BN (boron nitride) (space group F-43m, no. 216), anti-phase boundary on the (112) plane, average of two inequivalent boundaries
functional: PBEsol on r2SCAN geometries
remark: not checked against measurements; the two boundaries charge each other, so it depends on their spacing
fault energy per unit area: 7387 mJ/m²

unsupported 8-cation-layer ZrO2 (112) slab cleaved from the tetragonal P42/nmc phase, planes indexed using lattice constants 3.6, 3.6, 5.2 Å, after adsorption of 3 H2O on each face of the 37 Å² cell
functional: r2SCAN+rVV10
remark: not checked against measurements; it may have no barrier to the lower form; only metastable
interlayer spacing between cation layers 1 and 2 (numbered from the surface, averaged over both faces): 1.704 Å
interlayer spacing between cation layers 2 and 3 (numbered from the surface, averaged over both faces): 1.917 Å
interlayer spacing between cation layers 3 and 4 (numbered from the surface, averaged over both faces): 1.790 Å
interlayer spacing between cation layers 4 and 5 (numbered from the surface, averaged over both faces): 1.854 Å

AlN(10-10), with one OH on each top Al and one H on each top N, Hf atom (bonded to 4 Cl, and to 2 O of the surface) of intact adsorbed HfCl4, coverage 1.08 per nm²
functional: r2SCAN ΔSCF on r2SCAN+rVV10 geometries
remark: not checked against measurements; the surface is metastable, as it has a lower form; less sure for a transition metal in a compound
XPS chemical shift of Hf 4f7/2 vs. Hf bonded to 4 Cl in HfCl4(g): -2.32 eV
initial-state contribution to the Hf 4f7/2 core-level shift relative to Hf bonded to 4 Cl in gas-phase HfCl4: -1.30 eV
final-state relaxation contribution to the Hf 4f7/2 chemical shift from hafnium bonded to 4 chlorine atoms in the free HfCl4 molecule: -1.02 eV

bare Mo(110), reaction MoO2Cl2 → MoO2Cl* + Cl* at a full inhibitor layer of methanethiol (bound by MeSH → CH3S* + ½ H2; 7.8 per nm²), 1.54 nm² cell
functional: rev-vdW-DF2//r2SCAN+rVV10
remark: not checked against measurements; a product has no bond to the surface, and might desorb; includes a rearrangement of the surface; the inhibitors move aside, over an unknown barrier
final-state energy with products adsorbed, relative to reactants at infinite separation: -0.67 eV

gas-phase Ga-atom loss from the Ga(SH)⁺ cation to form SH⁺
functional: ωB97M-V//ωB97X-D3(BJ)
remark: not checked against measurements
ΔE_diss(0 K): 5.04 eV

the gas-phase dissociative electron attachment e⁻ + AlMe2(NMe3) → AlMe2⁻ + NMe3
functional: B2GP-PLYP-D3(BJ)//ωB97X-D3(BJ)
remark: not checked against measurements
thermodynamic threshold (T = 0 K): 0.21 eV

alpha-cristobalite SiO2 (101) surface carrying 4.9 × 10¹⁴ single silanols/cm², band of the antisymmetric Ru-C stretch of CH bonded to two C and Ru (mixed with the skeletal bend at CH bonded to two C and Ru; one mode per cell) at the reacting site after the step O-H* + Ru(EtCp)(dmpd) → O-Ru(EtCp)* + Hdmpd (dmpd = 2,4-dimethylpentadienyl), cell area 1.6 nm²
functional: PBEsol
remark: such values missed their lab check in r2SCAN+rVV10; the product may have lower forms
ω_harm: 491 1/cm

YSi (space group Cmcm), interstitial Si
functional: PBEsol
remark: not checked against measurements
effective defect formation energy in the stoichiometric compound at 300 °C: 2.86 eV

m-hafnium oxide, N_O–F_O complex, charge +1, spin 1/2, on the O site with 3 Hf at a mean 2.08 Å and the O site with 3 Hf at a mean 2.08 Å, about C1 symmetry, nucleus: F with 3 Hf at 2.17 to 2.28 Å and 1 O at 2.48 Å, part of the defect, 2.76 Å from the atom with the most spin
functional: HSE06
remark: this charge is never the stable one
N↑ − N↓ in the atom's Voronoi cell: 0.007 electrons
integrated p spin density inside the atomic PAW sphere: 0.004 electrons

combined attack of HF(aq) and H3O⁺(aq) that cleaves the Si–N bond in silicon nitride modeled as the cluster Si(NH2)2F-NHSiH3, associative mechanism, 3 additional explicit waters, preformed etchant complex at 1 mol/L
functional: LC-ωPBE-D3(BJ)/SMD//B3LYP-D4
remark: this method missed its lab check; in ωB97M-V/SMD it lies below a neighboring minimum, so is no barrier from that side
free energy of the H-transfer transition state TS3 relative to the isolated reactants at 25 °C: -107.9 kJ/mol

individual Li atom on a free-standing 1H-MoS2 monolayer in which O occupies one S site of the upper S plane, deposited from above, final relaxed position, 81 atoms in the periodic sheet
functional: HSE06+rVV10 on r2SCAN+rVV10 geometries
remark: the spin state depends on the k-mesh
top filled electronic level, measured from the vacuum level on the side where the atom sits: -4.26 eV
lowest unoccupied level relative to vacuum on the atom side: -3.96 eV

InGaZnO4 (IGZO) (space group P2/m, no. 10), W_In, cation-ordered structure, In site coordinated by 6 O, average distance 2.19 Å, total magnetic moment 0 μB for q = +3 and 1 μB for q = +2
functional: HISS
remark: this method missed its lab check
(3+/2+) CTL above the VBM: 2.42 eV
(3+/2+) CTL below the CBM: 1.63 eV

dissociative attachment of a free electron to PtO(OH)2 (gas phase, products Pt(OH)2⁻ and O)
functional: ωB97M-V//ωB97X-D3(BJ)
remark: not checked against measurements
thermodynamic threshold (T = 0 K): 0.37 eV

amorphous oxide of In and Zn in the atomic ratio 5:1, O atom (bonded to 4 In; 2.80 Å from the defect) at an O vacancy holding two H (charge +2; as one H on metal and a hydroxyl; the missing O was bonded to 3 In; nearest metals In at 2.1 Å, In at 2.1 Å, In at 2.3 Å, In at 3.4 Å and In at 3.6 Å)
functional: r2SCAN
remark: such values missed their lab check; a learned potential made the glass; includes a lasting rearrangement of the glass
¹⁷O quadrupole coupling C_Q (eQV_zz/h): 1.21 MHz
electric-field-gradient (EFG) asymmetry η: 0.43

aqueous reaction CH6O6Si4 (SMILES C[Si]12O[SiH]3O[SiH](O[SiH](O3)O1)O2) + HF → CH7FO6Si4 (SMILES C[Si]1(F)O[SiH]2O[SiH](O)O[SiH](O2)O1), 1 M undissociated species in pure water, implicit solvent only
functional: ωB97M-V/C-PCM//B3LYP-D4
remark: checked against only a few measurements
free energy of reaction ΔG_r (T = 25 °C): -72.8 kJ/mol

fluorite-type nickel disilicide, Ge_Si
functional: r2SCAN
remark: not checked against measurements
Ω_rel: 3.5 Å^3
biaxial strain coefficient of the formation energy, (001) plane, tensile strain positive: -22 meV/%
slope of defect formation energy vs. axial tensile strain, uniaxial stress in the [100] direction: -6 meV/%

gaseous AlCl(OiPr), name: chloro(isopropoxo)aluminium
functional: ωB97X-D3(BJ)
Hirshfeld atomic charge of Al: 0.45 e
Hirshfeld atomic charge of Cl: -0.23 e
q_Hirshfeld(OiPr): -0.22 e
Hirshfeld spin population ρ_spin(Al): 0.84
Hirshfeld spin population ρ_spin(Cl): 0.11
isopropoxide Hirshfeld spin population: 0.05

H_i in a-Ga2O3, charge state -1, H forms a hydroxyl on an O with two Ga neighbours (1.88, 1.88 Å), nearest other O 1.6 Å from H
functional: r2SCAN
remark: a learned potential made the glass; this method's wavenumbers just missed their lab check
O-H stretching frequency in the harmonic approximation: 2740 1/cm
O-H bond length: 1.015 Å
H Bader charge: 0.65 e

the gas-phase dissociative ionization e⁻ + AlF(OH) → Al(OH) + F⁺ + 2 e⁻
functional: B2GP-PLYP-D3(BJ)//ωB97X-D3(BJ)
remark: not checked against measurements
thermodynamic threshold (T = 0 K): 22.01 eV

gas-phase reaction AlI3 + HF → AlFI2 + HI
functional: ωB97M-V//PBE0-D3(BJ)
reaction enthalpy at 298 K: -33.8 kJ/mol
G(products) − G(reactants) at 298 K and 1 bar: -38 kJ/mol
G(products) − G(reactants) at 500 K and 1 bar: -42 kJ/mol
G(products) − G(reactants) at 700 K and 1 bar: -46 kJ/mol

CH3CHCH2(ads) on Si-terminated TiSi2(111), C54 phase
functional: rev-vdW-DF2
change in zero-point vibrational energy (ZPVE) upon adsorption: 0.03 eV
total net Bader charge summed over the adsorbate atoms: -1.18 e
adsorption-induced work function shift Δφ for a surface area of 1.36 nm² per adsorbate: -0.35 eV
top harmonic vibrational frequency of the adsorbed species: 3003 1/cm

amorphous Cu50Zr50 with one Cu atom replaced by Mo, avg. over sites
functional: RPBE on r2SCAN geometries
remark: the same calculation in r2SCAN missed its lab check; a learned potential made the glass; some hops end in hardly any well; some hops differ from the host atom's; only 1 site gave a value; sites were chosen for an easy hop of the host's atom
vacancy-assisted diffusion activation energy measured from the Cu self-diffusion value (difference of migration barriers, less the binding to the vacancy): -0.39 eV

MgO (magnesium oxide) (space group Fm-3m, no. 225), (111)[1-10] shear loading, all other σ_ij = 0
functional: r2SCAN
remark: not checked against measurements; in r2SCAN an instability sets in before the peak
engineering shear strain at peak shear stress: 26.2 %

Si dangling-bond defect of the N_2O≡Si type near the interface of Si2N2O on Si(001), 3.5 Å into the amorphous Si2N2O from interface 1, total charge 0, reaction: Si• + HCl → Si-Cl + H
functional: r2SCAN+rVV10
remark: one path at one site in one model; an end point may not be fully relaxed; not checked against measurements
ΔE(∞), reactants and products each at infinite separation: 0.67 eV

aqueous cleavage of the Si-O bond of Si(OH)3-OSi(OH)3 (a cluster model of SiO2) by water (helped by acetic acid), associative pathway, 3 additional explicit waters, etchant concentration 1 mol/L
functional: PBE0-D3(BJ)/SMD//B3LYP-D4
remark: this method missed its lab check; the change with temperature is unreliable
base-10 logarithm of the per-bond Eyring rate in s⁻¹ at 80 °C and an etchant concentration of 1 mol L⁻¹: -0.7

gas-phase reaction InCl(OiPr)2 → In(OiPr)2 + Cl
functional: a collision-limit estimate on PBE0-D3(BJ)
remark: not checked against measurements
log10 of the upper limit to the high-pressure-limit rate constant (s⁻¹) at 200 °C: -23.3
log10 of the upper limit to the high-pressure-limit rate constant (s⁻¹) at 300 °C: -16.2
log10 of the upper limit to the high-pressure-limit rate constant (s⁻¹) at 400 °C: -11.3

the reaction Mo(N(CH3)2)N* → MoN* + N(CH3)2* on Mo/N-terminated β-Mo2N(001)
functional: RPBE//rev-vdW-DF2
remark: this method puts whole depositions too far uphill
reaction energy at infinite separation of the adsorbed species: 0.95 eV

the 180° domain wall on (11-20) in wurtzite Al0.750Yb0.250N, the armchair inversion boundary, one random arrangement of 240 sites
functional: r2SCAN+rVV10
mean Al bond length inside a domain: 1.920 Å
mean Yb bond length inside a domain: 2.173 Å
⟨d(Al)⟩ at the DW: 1.914 Å
⟨d(Yb)⟩ at the DW: 2.191 Å

the second transition state in the aqueous cleavage of the Si-O bond of Si(OH)3-OSi(OH)3 (a cluster model of SiO2) by water (helped by HF), 3 further explicit waters, etchant at 1 mol/L, associative path; at this point: Si-O breaks and 2 H transfers
functional: B3LYP-D4/C-PCM
distance between the central Si and the leaving O: 1.914 Å
imag. freq. (abs. value): 529 1/cm

zinc-blende-type ZnO alloyed with Ca at a cation fraction of 50%, no applied stress, one SQS realization with cell contents Zn24Ca24O48
functional: r2SCAN
remark: not checked against measurements
a lattice parameter: 4.857 Å

gas-phase dissociative ionization e⁻ + InH(OMe)2 → InH(OMe) + OCH3⁺ (rearranged) + 2 e⁻
functional: PBE0-D3(BJ)//ωB97X-D3(BJ)
remark: not checked against measurements
thermodynamic threshold (T = 0 K): 10.25 eV

the reaction Ir(acac)3(g) + 9/2 CH3OH(g) → Ir(s) + 6 CH3CHO(g) + 3/2 C2H4(g) + 9/2 HCHO(g), acac: acetylacetonate
functional: ωB97M-V with measured sublimation enthalpies
remark: this method missed its lab check
ΔH_r at 298 K: 5.92 eV